First-principles data

Formula; System; Theory; C 2p share of the orbital emptied by vertical ionization [%]; O 2p share of the orbital emptied by vertical ionization [%]; Ge 4p share of the orbital emptied by vertical ionization [%]; H 1s share of the orbital emptied by vertical ionization [%]; Root-mean-square radius of the orbital emptied by vertical ionization [Å]
gaseous GeMe2(OH)2; name: dihydroxydimethylgermane; ωB97M-V//ωB97X-D3(BJ); 44; 40; 6; 4; 2.0